Calculated properties

## reaction Ti(CH3)Cp2* → TiCp2* + CH3* on Si/Ti-terminated C54-TiSi2(131) (axes a < b < c)
harmonic transition-state theory on rev-vdW-DF2 results
remark: this method missed its lab check on barriers; an adsorbate's ring lies on the surface, and has nearly left its metal
decadic logarithm of the forward rate coefficient in s⁻¹ at 200 °C: 6.4
decadic logarithm of the forward rate coefficient in s⁻¹ at 300 °C: 7.6
decadic logarithm of the forward rate coefficient in s⁻¹ at 400 °C: 8.4
log10 of the reverse reaction rate per site in s⁻¹ at unit coverages and 300 °C: 1.4

## amorphous indium gallium oxide with an atomic In:Ga ratio of 3:1, O atom (bonded to 3 In; 2.59 Å from the defect) at an O vacancy holding one H (charge +1; as H on metal; the missing O was bonded to 2 In and 2 Ga; nearest metals Ga at 1.9 Å, In at 2.3 Å, Ga at 2.4 Å, In at 2.5 Å and Ga at 3.4 Å)
DFT-r2SCAN results
remark: such values missed their lab check; a learned potential made the glass; the structure isn't a minimum in HSE06; includes a lasting rearrangement of the glass
¹⁷O quadrupole coupling C_Q (eQV_zz/h): 4.81 MHz
asymmetry parameter of the nuclear quadrupole interaction: 0.41

## the reaction Cu(hfac)(cod)* → Cu(cyclo[CH2CH2CHCHCH2CHCHCH])(hfac)* + H* on Al/Cu-terminated θ-CuAl2(101), cod: 1,5-cyclooctadiene, hfac: hexafluoroacetylacetonate
r2SCAN+rVV10//rev-vdW-DF2 results
remark: this method puts whole depositions too far uphill; a bond is so stretched that an adsorbate may be little more than its pieces
reaction energy E_rxn, non-interacting separate adsorbates: -0.02 eV

## LiF(100), ligand transfer F* + SiI4 → I* + SiFI3, which hands I to a top Li atom (originally bonded to 5 F), 1.18 nm² cell
RPBE//r2SCAN+rVV10 results
remark: r2SCAN+rVV10 missed its lab check on barriers; the product has a lower form
overall activation barrier including product desorption (maximum energy increase from any state to a subsequent one): 1.37 eV

## a-In–Ga–Zn–O with cation ratio In:Ga:Zn = 1:1:2, In atom (bonded to 6 O; 3.78 Å from the defect) at an O vacancy holding one H (charge -1; as H on metal; the missing O was bonded to 1 In, 1 Ga and 2 Zn; nearest metals In at 2.0 Å, Zn at 2.0 Å, Zn at 2.1 Å, Ga at 2.2 Å and Zn at 3.4 Å)
LAK on r2SCAN geometries results
remark: such values missed their lab check, which had only other elements; a learned potential made the glass; metals trap two of the electrons, and in HSE06 such forms are almost never as stable as charge +1
C_Q (e²qQ/h) of ¹¹⁵In: -162 MHz

## cubic RuAl (Pm-3m), Ru-site Ca
DFT-r2SCAN results
remark: not checked against measurements
dissolution energy of Ca with elemental bulk Ca and Ru as reference states: 2.41 eV

## SiHCl3* → SiCl3* + H* on Si-terminated TaSi2(10-12) with 7.9 Si/nm² preadsorbed, 1.53 nm² cell
RPBE//rev-vdW-DF2 results
remark: the reactant is unbound in this method, so this means little
forward barrier E_a,fwd, referenced to the adsorbed reactant: 1.01 eV

## reaction Si2H6(a) + Br(a) → SiH3SiH2(a) + HBr(a) on Si-terminated (112) tetragonal MoSi2 precovered to 6.5 Br per nm², 1.24 nm² cell
rev-vdW-DF2 results
remark: this method missed its lab check on clean surfaces' barriers; the surface itself rearranges; the layer rearranges into a higher form than its reference, and a lower one may exist; the layer has a lower arrangement that the search missed; the barrier may be too high, as the path starts above the reactants' lowest state
activation energy of the reverse reaction from the separately adsorbed products: 1.17 eV

## InF3(01-12), ligand transfer F* + AlCl(CH3)2 → CH3* + AlFCl(CH3), which hands CH3 to a top In atom (originally bonded to 6 F; already with 1 CH3 in place of as many F), 1.17 nm² cell
r2SCAN+rVV10 results
remark: this method missed its lab check on barriers; a higher saddle may lie on the way; a lower path may exist; other bonds change too; the barrier may be largely the molecule's release from another site
reverse barrier from the adsorbed products: 2.05 eV
overall activation barrier including product desorption (maximum energy increase from any state to a subsequent one): 2.40 eV

## a-In–Ga–Zn–O with cation ratio In:Ga:Zn = 2:1:2, O atom (neighbours Zn at 2.01 Å (which has 4 O), Ga at 2.17 Å (5 O), In at 2.18 Å (6 O), In at 2.27 Å (6 O)), defect-free, quenched sample 5, 1 eV broadening, energy scale calibrated to ZnO's measured peak
r2SCAN with half a core hole results
remark: such values missed their lab check; a learned potential made the glass
oxygen K-edge photoabsorption onset (defined by σ reaching 0.25 Mb): 531.65 eV
E_centroid (O K-edge XAS, 528–548 eV): 538.19 eV
1st peak energy in O K-XANES (of 3 peaks): 534.5 eV
O K-edge absorption peak energy (2nd of 3 peaks): 536.2 eV
O K-edge XANES peak position (peak 3 of 3): 538.8 eV

## tetragonal SrTiO3 (I4/mcm), complex formed by Sr-site Na and Sr-site Na, charge -1, spin 1/2, about C1 symmetry, nucleus: Na with 11 O at 2.60 to 2.97 Å, part of the defect, 6.19 Å from the atom with the most spin
DD-PBE0 on HSE06 geometries results
remark: this charge is never the stable one; some of the distortion may be the host's own
²³Na NQCC: 0.43 MHz
Voronoi spin population of the atom: 0.000 electrons

## amorphous gallium zinc oxide with an atomic Ga:Zn ratio of 5:1, O atom (bonded to 3 Ga at 1.81 to 2.23 Å), defect-free, quenched sample 6
LAK on r2SCAN geometries results
remark: such values missed their lab check; a learned potential made the glass
¹⁷O quadrupole coupling C_Q (eQV_zz/h): 5.04 MHz

## AlN in the flat-layer P6_3/mmc-type hexagonal structure (planarity imposed), with Sr on 4.17% and Ge on 4.17% of cation sites, stress-free, one quasi-random Al44Sr2Ge2N48 cell
DFT (LDA) results
remark: not checked against measurements
lattice parameter a: 3.313 angstrom
c: 4.186 angstrom

## silicon-doped GaP (F-43m) with a dopant concentration of 3.9×10²⁰ atoms/cm³ (1.56% of the phosphorus replaced), periodic array of neutral dopants, at the undoped r2SCAN lattice, no spin-orbit coupling
TASK on r2SCAN geometries results
remark: not checked against measurements
ΔE on doping of the lowest split VBM level: -0.378 eV
spectral weight (SW) of the lowest of the levels split from the top of the valence band: 14 %
doping-induced shift of the second-lowest VBM-derived level: 0.127 eV
spectral weight w of the second-lowest-lying state split from the VB edge: 85 %

## MgCl2(10-14), reaction Mg* + CNCH3(g) → Mg(CNCH3)* at a top Mg atom (originally bonded to 5 Cl), 1.56 nm² cell
rev-vdW-DF2//r2SCAN+rVV10 results
remark: not checked against measurements
reaction energy of the ligand uptake step: -0.84 eV

## MoOCl4* on Si-terminated Mo3Si(110) precovered by CH3* at 5.9 nm⁻², 1.35 nm² cell
r2SCAN+rVV10//rev-vdW-DF2 results
remark: the same calculation in rev-vdW-DF2 missed its lab check on clean surfaces; the layer rearranges into a higher form than its reference, and a lower one may exist
adsorption energy ΔE_ads (exothermic negative): -2.73 eV
shift in adsorption energy vs. the clean surface (positive if weaker): 0.94 eV

## amorphous As2Se3 network, reaction Se-Se + HCl → Se-Cl + H-Se of one molecule with one Se-Se bond, at one 2.35 Å bond picked for a low transition state and for a low product, with the attacked Se bonded to 1 Se and 1 As, and the leaving Se to 1 Se and 1 As at an angle of 92° to the bond, with the molecule beside it, before it reacts
r2SCAN+rVV10 results
remark: a learned potential made the glass
distance between the attacked and leaving Se atoms: 2.37 angstrom
internuclear distance r between the attacked selenium and the chlorine of the attacking molecule: 3.86 angstrom
distance between the Cl of the molecule and the transferred H: 1.33 angstrom
interatomic distance between the departing Se and the migrating H: 2.12 angstrom

## interstitial Zn in amorphous Nb2O5, charge +2, Fermi level at mid-gap, mean over cells' lowest sites
PBEsol on r2SCAN geometries results
remark: not checked against measurements; a learned potential made the glass
insertion energy relative to bulk Zn: -2.15 eV
solution energy with a gas-phase Zn atom as reference: -3.73 eV

## the reaction Ir(EtCp)(cod)* + O* → Ir(cyclo[C(CHCH3)CHCHCHCH])(cod)* + OH* on Ir(211), cod: 1,5-cyclooctadiene
r2SCAN+rVV10//rev-vdW-DF2 results
remark: this method puts whole depositions too far uphill; an adsorbate's ring lies on the surface, and has nearly left its metal
reaction energy E_rxn, non-interacting separate adsorbates: -0.85 eV

## (2×1) phase of H-covered Ge(001), reaction SnCl2(g) + H* → SnHCl2* (insertion in a surface bond) at a surface Sn atom next to Ge, 2.56 nm² cell
RPBE//r2SCAN+rVV10 results
remark: not checked against measurements
ΔE_ads before reaction (negative if bound): 0.15 eV
E_rxn (product vs. separated reactants): -0.03 eV

## N,N-dimethylsilylamine adsorbed on clean Ni(100), coverage 1.04 per nm², reacted: split into SiC2H6N (on Ni) and 3 × H (on Ni), 3 Si-H bonds opened
rev-vdW-DF2 results
shortest bond length between an Si atom of the adsorbate and an Ni atom of the surface: 2.23 angstrom

## a-In–Ga–Zn–O with cation ratio In:Ga:Zn = 3:2:1, In atom (bonded to 5 O; to 6 O without the defect; 3.88 Å from the defect) at an O vacancy (charge +2; the missing O was bonded to 1 In, 1 Ga and 1 Zn; nearest metals Ga at 2.1 Å, Zn at 2.1 Å, In at 2.2 Å, Ga at 3.1 Å and Ga at 3.3 Å)
DFT-r2SCAN results
remark: such values missed their lab check, which had only other elements; a learned potential made the glass
C_Q (e²qQ/h) of ¹¹⁵In: -115 MHz
asymmetry parameter of the nuclear quadrupole interaction: 0.84

## SiHCl3 adsorbed on bare AlN(10-10), coverage 1.08 per nm², reacted: split into SiHCl2 (on Al and N) and Cl (on Al), 1 Si-Cl bond opened
HSE06-D3//r2SCAN+rVV10 results
remark: not checked against measurements; other products may be lower
reactive adsorption energy relative to the gas-phase molecule (negative = exothermic): -4.13 eV

## SiI3N(CH3)2* → N(CH3)2* + SiI3* on Si-terminated Mo5Si3(110)
harmonic transition-state theory on r2SCAN+rVV10//rev-vdW-DF2 results
remark: the same calculation in rev-vdW-DF2 missed its lab check on barriers; the path may rise further; only an estimate, as no saddle converged
decadic logarithm of the forward rate coefficient in s⁻¹ at 200 °C: 11.8
decadic logarithm of the forward rate coefficient in s⁻¹ at 300 °C: 11.8
decadic logarithm of the forward rate coefficient in s⁻¹ at 400 °C: 11.9
log10 of the reverse reaction rate per site in s⁻¹ at unit coverages and 300 °C: -0.7
common logarithm of the reaction probability per molecule striking the surface from the gas at 300 °C: 0.0

## H3PO4-induced splitting of InF2(H2O)-NHIn(OH)2(H2O) (InN model cluster) at its In–N bond under aqueous conditions, 3 further explicit waters, etchant at 1 mol/L, a path on which the metal first binds the new group
ωB97M-V/SMD//B3LYP-D4 results
remark: this method missed its lab check; includes the metal's uptake of water; the metal may hold too few waters; forms with a further bridge, which can be much lower, were left out
ΔG_RC relative to isolated reactants (T = 25 °C): -93.1 kJ mol⁻¹
ΔG of TS1 for In-O bond formation at 25 °C with respect to the separate reactants: -76.5 kJ mol⁻¹
Gibbs free energy of the intermediate (bond intact, new non-water ligand on the metal) relative to the separated reactants at 25 °C: -110.0 kJ mol⁻¹
relative Gibbs energy of TS2 (In-N cleavage and H transfer, 25 °C, separated reactants = 0): -28.0 kJ mol⁻¹
Gibbs free energy of the product complex relative to the separated reactants at 25 °C: -129.0 kJ mol⁻¹

## orthorhombic TiSi (Pnma), vacancies created by randomly removing Si atoms, 6.2 per 100 lattice sites, or 12% of the Si sites, begun with parallel moments
LDA on PBEsol geometries results
remark: relaxed without spin
mean absolute local magnetic moment: 0.00 Bohr magnetons
highest absolute value of the atom-resolved magnetic moments m_i: 0.00 Bohr magnetons

## gaseous BCl2(StBu), name: (tert-butanethiolato)dichloroborane
G0W0@ωB97X-D3(BJ)//ωB97X-D3(BJ) results
electron binding energy of occupied level 13, numbered downward from the highest with degenerate levels taken together: 18.6 eV

## Sn/Ru(0001) (single adatom, 1 ML H in fcc hollows)
transition-state theory on RPBE with r2SCAN+rVV10's prefactor results
remark: the same calculation in r2SCAN+rVV10 missed its lab check on barriers
jump rate per path along the easiest diffusion direction at 25 °C: 68 s⁻¹
jump rate per path along the easiest diffusion direction at 100 °C: 9700 s⁻¹
jump rate per path along the easiest diffusion direction at 250 °C: 2.7e+06 s⁻¹
jump rate per path along the easiest diffusion direction at 400 °C: 6.3e+07 s⁻¹

## hexagonal MoP (P-6m2), suspended (11-20)-oriented film, 0.65 nm in thickness,, 4 atomic layers, with 5.6 O atoms/nm² adsorbed in an ordered layer on the top face, 300 K, current along [1-100]
PBEsol + non-self-consistent spin-orbit coupling on rescaled r2SCAN geometries results
remark: not checked against measurements; a lower magnetic state may have been missed; functionals differ widely on its moments
ballistic electrical conductance per unit width with a rigid -0.2 eV shift of the Fermi level: 2.22 G₀/nm
ballistic electrical conductance per unit width with a rigid -0.1 eV shift of the Fermi level: 1.48 G₀/nm
ballistic electrical conductance per unit width with a rigid +0.1 eV shift of the Fermi level: 2.54 G₀/nm
ballistic electrical conductance per unit width with a rigid +0.2 eV shift of the Fermi level: 3.06 G₀/nm

## chlorine-modified reconstructed m-HfO2(001), with O replaced by 2 Cl (5.7 per 100 Å²), recoil ejection of HfCl2 from the surface, kick along the outward normal to the group HfCl2 as a whole, which has 1 Hf-O and 2 Hf-Cl bonds to the surface and whose Hf lies 1.98 Å below the highest atom, 1.06 nm² cell at 0 K, one trajectory after a recoil of 3.963 eV, the departing fragment being the kicked atoms with any ligands that hung on them, less any that have broken away
r2SCAN molecular dynamics results
remark: may be off, as the trajectory didn't conserve energy well
rise of the departing fragment at a time of 32.04 fs: 0.52 angstrom
rise of the departing fragment at a time of 77.04 fs: 1.01 angstrom
rise of the departing fragment at a time of 155.04 fs: 1.52 angstrom
rise of the departing fragment at a time of 248.04 fs: 2.01 angstrom
rise of the departing fragment at a time of 353.03 fs: 2.51 angstrom
rise of the departing fragment at a time of 485.03 fs: 3.01 angstrom

## bare CuO(111), reaction CuCl2(NH3)2* + 2 H* (on O) → Cu vacancy holding 2 H + CuCl2(NH3)2(g) at a top Cu atom (originally bonded to 3 O), 1.39 nm² cell
RPBE//r2SCAN+rVV10 results
remark: not checked against measurements; a state may be metastable; an electron also moves, which the equation doesn't show; another spin state is close in energy; its electronic state is in doubt; r2SCAN+rVV10 distorts this crystal's cell
E_des of the etch product: 1.03 eV

## a-In–Ga–Zn–O with cation ratio In:Ga:Zn = 1:2:1, O atom (bonded to 1 In, 1 Ga and 1 Zn at 1.90 to 2.10 Å), defect-free, quenched sample 5
LAK on r2SCAN geometries results
remark: such values missed their lab check; a learned potential made the glass
¹⁷O quadrupole coupling C_Q (eQV_zz/h): 4.35 MHz